Computed values

Formula	Case	Method	Remark	Be 1s binding energy minus that of beryllium substituting for gallium in charge state -1 [eV]
wurtzite gallium mononitride	complex of a Be atom occupying a Ga lattice site and Be in an interstitial position, charge +1, atom: Be with 3 N at 1.59 to 1.77 Å and 1 Be at 1.90 Å, part of the defect	r²SCAN ΔSCF	such values missed their lab check, which had only other elements	1.52